SCAN predicts that arsenic on the selenium site (next to 2 Nb and 1 W) in a sheet of NbWS<sub>2</sub>Se<sub>2</sub> (with 25% arsenic and +1.6% equibiaxial strain in the sheet plane) (remark: doubtful) has a workfunction of 5.7 eV. In the lab, NiSi (Pnma) shows a work function of 4.82 eV. PBE predicts that a (100)-oriented surface of MnP-type NiSi in Pnma (5.1-Å-thick slab) has a workfunction of 4.8 eV. r²SCAN predicts that a (110)-oriented surface of LiBeIrCu intermetallic in F-43m (7.8-Å-thick slab) has a workfunction of 3.6 eV. PBEsol predicts that a (10-10)-oriented surface of CoFe intermetallic in R-3m (4.3-Å-thick slab) has a workfunction of 4.7 eV. r²SCAN predicts that a (11-20)-oriented surface of YTaC<sub>2</sub> (yttrium tantalum carbide) in R-3m (6.5-Å-thick slab) has a workfunction of 2.9 eV. PBE+D3(BJ) predicts that a 2D form of ordered PbSnS<sub>1.5</sub>Se<sub>1.5</sub> in C2/m (2-layer) has a workfunction of 5.6 eV. r²SCAN predicts that a (010)-oriented surface of AuCuSn<sub>8</sub> intermetallic in C222 (5.8-Å-thick slab) has a workfunction of 3.8 eV. WC predicts that the (001) surface of Pt2Mo-type VNi2 in Immm (3.8 Å film) has a workfunction of 4.5 eV. LDA predicts that a (10-10)-oriented surface of TaMoN<sub>2</sub> (tantalum molybdenum nitride) in P-3m1 (7.4-Å-thick slab) has a workfunction of 4.7 eV. PBE gives the (001) surface of PtCu2Al2 in C2/m (8.9 Å film) a workfunction of 3.8 eV. PBEsol gives a (100)-oriented surface of TiPtSi<sub>2</sub> (titanium platinum silicide) in Pmn2<sub>1</sub> (3.6-Å-thick slab) (remark: doubtful) a workfunction of 3.9 eV. r²SCAN gives a (11-20)-oriented surface of Hf<sub>2</sub>TiCN<sub>2</sub> in P3m1 (9.5-Å-thick slab) a workfunction of 3.2 eV.